Sc2Ta2Al3 (P6/mmm), biaxial ε∥ = -1%, (0001) plane by LDA => average DOS within approximately ±0.2 eV of the Fermi level 0.590 states/eV per atom
ZrTaB2 (P4/mmm), in the unit cell of ZrTaC2 by r2SCAN+rVV10 => average DOS within approximately ±0.2 eV of the Fermi level 0.273 states/eV per atom, average Fermi velocity 8.703 10⁵ m/s
TiZnGa2 (P4/mmm), [001] axis strained uniaxially by +0.5% by LDA => average DOS within approximately ±0.2 eV of the Fermi level 0.308 states/eV per atom, average Fermi velocity 6.312 10⁵ m/s
Sr2TiFeO6 (Fm-3m) by AM05 => average DOS within approximately ±0.2 eV of the Fermi level 0.324 states/eV per atom, electron spin polarization in an energy window around EF -98.26 %, maximum site-projected spin moment 1.640 Bohr magnetons
Ta4NbN5 (Amm2) by PBEsol => average DOS within approximately ±0.2 eV of the Fermi level 0.045 states/eV per atom
RhPd (P4/mmm), -3.6% uniaxial strain along [110] by LDA => average DOS within approximately ±0.2 eV of the Fermi level 1.817 states/eV per atom, average Fermi velocity 3.456 10⁵ m/s
NbSiC2 (P3m1), biaxially strained by +2.4% in the (11-20) plane, cell otherwise fixed by PBE => average DOS within approximately ±0.2 eV of the Fermi level 0.264 states/eV per atom, E_strained − E_unstrained 20.23 meV/atom, mean biaxial stress (tension positive) 10.41 GPa
OsTcO6 (P4/mmm), at p = 16 GPa by r2SCAN => average DOS within approximately ±0.2 eV of the Fermi level 0.260 states/eV per atom
Zr3SSe4Te (P3m1) by PBE+D3(BJ) => average DOS within approximately ±0.2 eV of the Fermi level 0.166 states/eV per atom
TiSSe, sheet, +2% biaxial strain in its plane by LDA => average DOS within approximately ±0.2 eV of the Fermi level 0.235 states/eV per atom, E_strained − E_unstrained 5.706 meV/atom, average in-plane stress σ2D (+ tensile, − compressive) 1.505 N/m
RhAg2Cu2Al5 (Cm), [001], [010] shear strain component = +1.5% by PBE => average DOS within approximately ±0.2 eV of the Fermi level 0.262 states/eV per atom, E_strained − E_unstrained 0.520 meV/atom, τ_shear 0.699 GPa
LiAl2 (Fm-3m) by r2SCAN => average DOS within approximately ±0.2 eV of the Fermi level 0.344 states/eV per atom, average Fermi velocity 11.72 10⁵ m/s
LaPd2Al3 (P6/mmm) by PBE => average DOS within approximately ±0.2 eV of the Fermi level 0.473 states/eV per atom
NiPb3P4 (I-42m) by LDA => average DOS within approximately ±0.2 eV of the Fermi level 0.182 states/eV per atom
PtNiSi2 (Pmc21), biaxial ε∥ = +3%, (100) plane by r2SCAN => average DOS within approximately ±0.2 eV of the Fermi level 0.275 states/eV per atom
dinickel germanide (P63/mmc), [0001] axis strained uniaxially by +2% by PBEsol => average DOS within approximately ±0.2 eV of the Fermi level 0.614 states/eV per atom, E_strained − E_unstrained 3.475 meV/atom, tension-positive uniaxial stress 4.878 GPa
AuLi (P63/mmc) by r2SCAN => average DOS within approximately ±0.2 eV of the Fermi level 0.241 states/eV per atom, average Fermi velocity 8.031 10⁵ m/s
Cu4InBi (P-6m2) by SCAN => average DOS within approximately ±0.2 eV of the Fermi level 0.302 states/eV per atom
NaTiNI (R3m) by PBE => average DOS within approximately ±0.2 eV of the Fermi level 0.392 states/eV per atom, average Fermi velocity 1.874 10⁵ m/s, electron spin polarization in an energy window around EF 29.47 %, maximum site-projected spin moment 0.760 Bohr magnetons
vulcanite CuTe (Pmmn) by r2SCAN+D3(BJ) => average DOS within approximately ±0.2 eV of the Fermi level 0.326 states/eV per atom, average Fermi velocity 7.641 10⁵ m/s, shear modulus (VRH average) 17.21 GPa, E_VRH 43.90 GPa, Poisson's ratio νH in the Hill approximation 0.275
eta-AuSn4 (Ccce), biaxially strained by +1% in the (001) plane, cell otherwise fixed by revTPSS => average DOS within approximately ±0.2 eV of the Fermi level 0.458 states/eV per atom, E_strained − E_unstrained 2.172 meV/atom, mean biaxial stress (tension positive) 1.396 GPa
Cr3Si-type Nb3Rh, biaxial ε∥ = +0.8%, (001) plane by PBEsol => average DOS within approximately ±0.2 eV of the Fermi level 0.771 states/eV per atom, E_strained − E_unstrained 2.448 meV/atom, mean biaxial stress (tension positive) 3.584 GPa
Cu2AgSn (Fm-3m), +1.5% biaxial strain in the (001) plane by PBEsol => average DOS within approximately ±0.2 eV of the Fermi level 0.218 states/eV per atom, average Fermi velocity 12.11 10⁵ m/s, E_strained − E_unstrained 0.911 meV/atom, mean biaxial stress (tension positive) 0.221 GPa
W2MoN3 (P-6m2) by PBE => average DOS within approximately ±0.2 eV of the Fermi level 0.556 states/eV per atom